Simulation summary

Q: What does PBE0 give for ordered AlAs0.5P0.5 (space group P-4m2) (remark: doubtful: it includes the strain energy of another functional's geometry)?
A: The excess enthalpy over a mechanical mixture of F-43m AlAs and F-43m AlP is 8.918 meV atom⁻¹.